Calculated properties

clean (110) surface of tungsten, reaction MoOF4 → MoOF3* + F* at a full inhibitor layer of acetic acid (bound by AcOH → C2H3O2* + ½ H2; 7.4 per nm²), in-plane cell area 1.48 nm², pressure of the gas 10 Pa
functional: transition-state theory on optB88-vdW//r2SCAN+rVV10
remark: not checked against measurements; an unconfirmed saddle; each molecule is taken to wait as the bound ion; its electronic state is in doubt; the inhibitors move aside, over an unknown barrier; the top may be a constrained point on the way into the layer; with estimated vibrations
log10 of the backward rate constant (s⁻¹) at 400 °C: 0.7

a-SiO2 with a surface OH coverage of 4.1 per nm², reaction [C8H17O3P]H* + Hf(NMe2)4 → [C8H17O3P]Hf(NMe2)3* + HNMe2 (Hf(NMe2)4 = tetrakis(dimethylamido)hafnium) at a full inhibitor layer of octylphosphonic acid (bound by OctPO3H2 + OH* → PC8H18O3* + H2O; 4.1 per nm²), in-plane cell area 1.45 nm², pressure of the gas 10 Pa
functional: transition-state theory on HSE06-D3(BJ)//r2SCAN+rVV10
remark: not checked against measurements; a product has no bond to the surface, and might desorb; one patch of a glass that a learned potential made; the slab has a lower form; with estimated vibrations
log10 of the backward rate constant (s⁻¹) at 250 °C: 12.1

clean (0001) surface of ruthenium, reaction HfCl4 → HfCl3* + Cl* at a full inhibitor layer of CF3COOH (bound by CF3COOH → C2O2F3* + ½ H2; 6.3 per nm²), less one molecule per cell,, in-plane cell area 1.57 nm², pressure of the gas 10 Pa
functional: transition-state theory on optB88-vdW//r2SCAN+rVV10
remark: not checked against measurements; from a constrained structure, not a true saddle; includes a rearrangement of the surface; the inhibitors move aside, over an unknown barrier; the top may be a constrained point on the way into the layer; with estimated vibrations
log10 of the backward rate constant (s⁻¹) at 250 °C: -1.6

OH/H-terminated Si(100)-(2×1) (one of each per dimer, all OH on the same side of the dimer row), reaction O-H* + MoCl5 → O-MoCl4* + HCl at a full inhibitor layer of (dimethylamino)trimethylsilane (bound by SiMe3(NMe2) + H* → SiC3H9* + C2H7N; 3.4 per nm²), less one molecule per cell,, in-plane cell area 1.18 nm², pressure of the gas 10 Pa
functional: transition-state theory on r2SCAN+rVV10
remark: not checked against measurements; its electronic state is in doubt; with estimated vibrations
log10 of the backward rate constant (s⁻¹) at 400 °C: 3.2
base-10 logarithm of the reactive sticking coefficient, 400 °C: -7.5

monoclinic HfO2(-111) hydroxylated to 2.3 OH/nm² at terminal sites and 2.3 OH/nm² at bridging sites, reaction Ru(tmm)(CO)3 → RuC7H6O3* (in which the surface's O-H bond parts; Ru(tmm)(CO)3 = tricarbonyl(trimethylenemethane)ruthenium) at a full inhibitor layer of (dimethylamino)trimethylsilane (bound by SiMe3(NMe2) + H* → SiC3H9* + C2H7N; 3.1 per nm²), in-plane cell area 1.31 nm², pressure of the gas 10 Pa
functional: transition-state theory on optB88-vdW//r2SCAN+rVV10
remark: not checked against measurements; a higher saddle may lie on the way; other bonds change too; with estimated vibrations
log10 of the backward rate constant (s⁻¹) at 250 °C: 10.3

clean (111) surface of copper, reaction MoO2Cl2 → MoO2Cl* + Cl* at a full inhibitor layer of acetic acid (bound by AcOH → C2H3O2* + ½ H2; 6.7 per nm²), less one molecule per cell,, in-plane cell area 1.48 nm², pressure of the gas 10 Pa
functional: transition-state theory on r2SCAN+rVV10
remark: not checked against measurements; from a constrained structure, not a true saddle; the inhibitors move aside, over an unknown barrier; the top is only an upper limit; the top may be a constrained point on the way into the layer; with estimated vibrations
log10 of the backward rate constant (s⁻¹) at 400 °C: 6.9

OH-covered wurtzite CoO(0001) (5.7 bridging OH/nm²) as a model for the native oxide on Co, reaction O-H* + SiMe2(NMe2)2 → O-SiMe2(NMe2)* + HNMe2 (SiMe2(NMe2)2 = bis(dimethylamino)dimethylsilane), in-plane cell area 1.40 nm², pressure of the gas 10 Pa
functional: transition-state theory on HSE06-D3(BJ)//r2SCAN+rVV10
remark: r2SCAN+rVV10 missed its lab check on sticking probabilities; a lower path may exist; with estimated vibrations
log10 of the backward rate constant (s⁻¹) at 250 °C: -6.1
base-10 logarithm of the reactive sticking coefficient, 250 °C: -11.1

adsorbate-free (010) face of NiSi (Miller indices referred to the Pnma cell with b shortest), reaction Ru(EtCp)2 → Ru(EtCp)* + EtCp* (Ru(EtCp)2 = bis(ethylcyclopentadienyl)ruthenium), in-plane cell area 1.13 nm², pressure of the gas 10 Pa
functional: transition-state theory on optB88-vdW//r2SCAN+rVV10
remark: r2SCAN+rVV10 missed its lab check on sticking probabilities; a higher saddle may lie on the way; crowded by its periodic images; the slab has a lower form
log10 of the backward rate constant (s⁻¹) at 250 °C: 0.5
base-10 logarithm of the reactive sticking coefficient, 250 °C: 0.0